First-principles data

## Y-substituted wurtzite Al0.83Sc0.17N (2.08% cation-site substitution), fully relaxed, one Al39Sc8YN48 SQS, uniform switching through the layered hexagonal (P6_3/mmc) structure
r2SCAN+rVV10 results
remark: this method missed its lab check; real films switch at far lower fields
intrinsic coercive field from the path's steepest slope (forward): 20.9 MV/cm
intrinsic coercive field from the path's steepest slope (backward): 21.1 MV/cm

## wurtzite GaN alloyed with Zn and Zr at 8.33% and 8.33% of the cation sites, respectively, fully relaxed, one Ga40Zn4Zr4N48 SQS, uniform switching through the layered hexagonal (P6_3/mmc) structure
PBEsol results
remark: the same calculation in r2SCAN+rVV10 missed its lab check; real films switch at far lower fields
intrinsic coercive field from the path's steepest slope (forward): 29.4 MV/cm
intrinsic coercive field from the path's steepest slope (backward): 29.0 MV/cm

## wurtzite AlN with Ga on 33.3% of the cation sites, stress-free, one quasi-random Al32Ga16N48 cell, uniform polarization reversal through the layered hexagonal structure
r2SCAN+rVV10 results
remark: this method missed its lab check; real films switch at far lower fields
intrinsic coercive field from the path's steepest slope (forward): 39.8 MV/cm
intrinsic coercive field from the path's steepest slope (backward): 39.9 MV/cm

## Gd-substituted wurtzite AlN (33.3% cation-site substitution), (0001) film, +3% biaxial strain, Al32Gd16N48 SQS cell, homogeneous polarization switching via the h-BN-like structure
r2SCAN+rVV10 results
remark: this method missed its lab check; real films switch at far lower fields
intrinsic coercive field from the path's steepest slope (forward): 23.5 MV/cm
intrinsic coercive field from the path's steepest slope (backward): 24.0 MV/cm

## vacancy-compensated Sr-doped Pca2₁ ZrO2, Sr on 3.12% of cation sites and vacancies on 1.56% of O sites, (001) film, -1% biaxial strain, Zr31SrO63 SQS cell, homogeneous polarization switching with polar and spacer layers interchanged
r2SCAN results
remark: the same calculation in r2SCAN+rVV10 missed its lab check; real films switch at far lower fields
intrinsic coercive field from the path's steepest slope (forward): 8.9 MV/cm
intrinsic coercive field from the path's steepest slope (backward): 7.1 MV/cm

## polar orthorhombic (Pca21) HfO2 with Lu on 3.12% of the cation sites and Nb on 3.12% of the cation sites, stress-free, one quasi-random Hf30LuNbO64 cell, uniform polarization reversal through the tetragonal structure
r2SCAN+rVV10 results
remark: this method missed its lab check; real films switch at far lower fields
intrinsic coercive field from the path's steepest slope (forward): 18.5 MV/cm
intrinsic coercive field from the path's steepest slope (backward): 18.1 MV/cm

## wurtzite AlN alloyed with Zn and Hf at 16.7% and 16.7% of the cation sites, respectively, fully relaxed, one Al32Zn8Hf8N48 SQS, uniform switching through the layered hexagonal (P6_3/mmc) structure
PBEsol results
remark: the same calculation in r2SCAN+rVV10 missed its lab check; real films switch at far lower fields
intrinsic coercive field from the path's steepest slope (forward): 17.0 MV/cm
intrinsic coercive field from the path's steepest slope (backward): 16.8 MV/cm

## polar orthorhombic (Pca21) HfO2, (111)-oriented film under -1% epitaxial (biaxial) strain, coherent switching by the shift-across (SA) path through Pbcm
r2SCAN results
remark: the same calculation in r2SCAN+rVV10 missed its lab check; real films switch at far lower fields
intrinsic coercive field from the path's steepest slope (forward): 18.2 MV/cm
intrinsic coercive field from the path's steepest slope (backward): 18.2 MV/cm

## polar orthorhombic (Pca21) ZrO2, (001)-oriented film under 0% epitaxial (biaxial) strain, coherent switching by the shift-across (SA) path through Pbcm
r2SCAN results
remark: the same calculation in r2SCAN+rVV10 missed its lab check; real films switch at far lower fields
intrinsic coercive field from the path's steepest slope (forward): 14.8 MV/cm
intrinsic coercive field from the path's steepest slope (backward): 14.8 MV/cm

## wurtzite GaN alloyed with Li and Nb at 8.33% and 8.33% of the cation sites, respectively, fully relaxed, one Ga40Li4Nb4N48 SQS, uniform switching through the layered hexagonal (P6_3/mmc) structure
r2SCAN+rVV10 results
remark: this method missed its lab check; real films switch at far lower fields
intrinsic coercive field from the path's steepest slope (forward): 25.9 MV/cm
intrinsic coercive field from the path's steepest slope (backward): 25.8 MV/cm

## polar orthorhombic (Pca21) Hf0.5Zr0.5O2 with Gd on 12.5% of the cation sites and Nb on 12.5% of the cation sites, stress-free, one quasi-random Hf12Zr12Gd4Nb4O64 cell, uniform polarization reversal with the polar and spacer layers swapping roles
PBEsol results
remark: the same calculation in r2SCAN+rVV10 missed its lab check; real films switch at far lower fields
intrinsic coercive field from the path's steepest slope (forward): 7.4 MV/cm
intrinsic coercive field from the path's steepest slope (backward): 10.6 MV/cm

## vacancy-compensated Mn-doped Pca2₁ ZrO2, Mn on 3.12% of cation sites and vacancies on 1.56% of O sites, cell relaxed to zero stress, single Zr31MnO63 SQS, all units switched together through Pbcm, oxygen penetrating the cation planes
LDA results
remark: the same calculation in r2SCAN+rVV10 missed its lab check; real films switch at far lower fields
intrinsic coercive field from the path's steepest slope (forward): 14.1 MV/cm
intrinsic coercive field from the path's steepest slope (backward): 14.1 MV/cm

## polar o-phase HfO2 with Ce on 12.5% of cation sites, the dopants occupying neighbouring cation planes one after another, perpendicular to the Pca2_1 c axis, stress-free Hf28Ce4O64 supercell, uniform ferroelectric switching through the tetragonal phase
r2SCAN+rVV10 results
remark: this method missed its lab check; real films switch at far lower fields
intrinsic coercive field from the path's steepest slope (forward): 13.3 MV/cm
intrinsic coercive field from the path's steepest slope (backward): 13.0 MV/cm

## Pca2₁ ZrO2 with 12.5% Te on the cation sites, no applied stress, Zr28Te4O64 quasirandom supercell (one configuration), homogeneous reversal via polar-spacer layer interchange
LDA results
remark: the same calculation in r2SCAN+rVV10 missed its lab check; real films switch at far lower fields
intrinsic coercive field from the path's steepest slope (forward): 22.4 MV/cm
intrinsic coercive field from the path's steepest slope (backward): 19.1 MV/cm

## vacancy-compensated Mg-doped Pca2₁ Hf0.5Zr0.5O2, Mg on 3.12% of cation sites and vacancies on 1.56% of O sites, (111) film, -2% biaxial strain, Zr16Hf15MgO63 SQS cell, homogeneous polarization switching via the tetragonal phase
r2SCAN results
remark: the same calculation in r2SCAN+rVV10 missed its lab check; the tetragonal structure is distorted; real films switch at far lower fields
intrinsic coercive field from the path's steepest slope (forward): 11.3 MV/cm
intrinsic coercive field from the path's steepest slope (backward): 8.0 MV/cm

## vacancy-compensated Sc-doped Pca2₁ ZrO2, Sc on 6.25% of cation sites and vacancies on 1.56% of O sites, (111) epitaxial film, biaxial strain of -2%, alloy modelled by one Zr30Sc2O63 SQS, spatially uniform switching by oxygen transit through the metal planes, via Pbcm
r2SCAN results
remark: the same calculation in r2SCAN+rVV10 missed its lab check; real films switch at far lower fields
intrinsic coercive field from the path's steepest slope (forward): 14.6 MV/cm
intrinsic coercive field from the path's steepest slope (backward): 14.1 MV/cm

## Lu-substituted wurtzite GaN (8.33% cation-site substitution), (0001) film, +3% biaxial strain, Ga44Lu4N48 SQS cell, homogeneous polarization switching via the h-BN-like structure
LDA results
remark: the same calculation in r2SCAN+rVV10 missed its lab check; real films switch at far lower fields
intrinsic coercive field from the path's steepest slope (forward): 30.6 MV/cm
intrinsic coercive field from the path's steepest slope (backward): 30.6 MV/cm

## Pca2_1 HfO2:(La,Ti) with 12.5% La and 6.25% Ti on the cation sublattice and 3.12% charge-compensating V_O on the O sublattice, cell relaxed to zero stress, single Hf26La4Ti2O62 SQS, all units switched together through Pbcm, oxygen penetrating the cation planes
PBEsol results
remark: the same calculation in r2SCAN+rVV10 missed its lab check; the polar phase is strongly distorted; includes an atom's hop to another site; real films switch at far lower fields
intrinsic coercive field from the path's steepest slope (forward): 21.2 MV/cm
intrinsic coercive field from the path's steepest slope (backward): 17.1 MV/cm

## vacancy-compensated Ga-doped Pca2₁ Hf0.5Zr0.5O2, Ga on 6.25% of cation sites and vacancies on 1.56% of O sites, (111) epitaxial film, biaxial strain of +1%, alloy modelled by one Hf15Zr15Ga2O63 SQS, spatially uniform switching by oxygen transit through the metal planes, via Pbcm
r2SCAN+rVV10 results
remark: this method missed its lab check; real films switch at far lower fields
intrinsic coercive field from the path's steepest slope (forward): 15.9 MV/cm
intrinsic coercive field from the path's steepest slope (backward): 16.1 MV/cm

## Pca2₁ ZrO2 with 12.5% Ti on the cation sites, cell relaxed to zero stress, single Zr28Ti4O64 SQS, all units switched together through Pbcm, oxygen penetrating the cation planes
r2SCAN results
remark: the same calculation in r2SCAN+rVV10 missed its lab check; real films switch at far lower fields
intrinsic coercive field from the path's steepest slope (forward): 12.0 MV/cm
intrinsic coercive field from the path's steepest slope (backward): 11.9 MV/cm

## polar orthorhombic Hf0.5Zr0.5O2 (S.G. 29, Pca21), 1.56% O site vacancies, uncompensated, no applied stress, Hf16Zr16O63 quasirandom supercell (one configuration), homogeneous reversal via polar-spacer layer interchange
PBEsol results
remark: the same calculation in r2SCAN+rVV10 missed its lab check; real films switch at far lower fields
intrinsic coercive field from the path's steepest slope (forward): 14.7 MV/cm
intrinsic coercive field from the path's steepest slope (backward): 12.0 MV/cm

## wurtzite GaN with Y on 8.33% of the cation sites, (0001) film at +3% biaxial strain, one quasi-random Ga44Y4N48 cell, uniform polarization reversal through the layered hexagonal structure
r2SCAN results
remark: the same calculation in r2SCAN+rVV10 missed its lab check; real films switch at far lower fields
intrinsic coercive field from the path's steepest slope (forward): 31.3 MV/cm
intrinsic coercive field from the path's steepest slope (backward): 31.3 MV/cm